extra Tl atom in fluorosilicate glass (SiOF) with 7% F, charge +1, mean over cells by r2SCAN meta-GGA (remark: the glass is a bond-switching model) → Bader charge of thallium (Tl) at the beginning of the diffusion hop 0.91 e, N↑ − N↓ in the initial state of migration 0.0 μB, d_min(Tl–X), X = any atom, migration initial state 2.81 angstrom, initial-state strain energy of the glass matrix for migration 0.22 eV